First-principles data

We ran PBEsol on a (100) film of Th2NSbO (about 10 Å thick, with Ce for the outermost Th) and found that its ⟨dNN⟩ is 2.446 Å, its thickness between the outermost atoms is 7.914 Å and its minimum distance d_min from a substitution site to any atom in the rest of the slab is 2.143 Å.

When a slab model of the (100) surface of YPd2Ga (about 7 Å thick, with In for the outermost Ga) is calculated with PBEsol, the ⟨dNN⟩ is 2.614 Å, the thickness between the outermost atoms is 6.204 Å and the minimum distance d_min from a substitution site to any atom in the rest of the slab is 2.728 Å.